Simulation summary

- (010)-oriented Y2CrMnO6 surface (P21/c, #14), 8.5 Å thick: DFT-HSE06 (remark: not the ground state) magnetization M 0.70 μB/atom
- (11-20)-oriented AuCoO2 surface (R-3m, #166), 10.0 Å thick: r2SCAN+rVV10 magnetization M 0.28 μB/atom
- sanguite (KCuCl3), (010) surface, 13.7 Å thick: PBEsol+D3(BJ) (remark: not the ground state) magnetization M 0.00 μB/atom
- (11-20)-oriented CoCu5Al surface (R3m, #160), 6.4 Å thick: DFT-r2SCAN magnetization M 0.27 μB/atom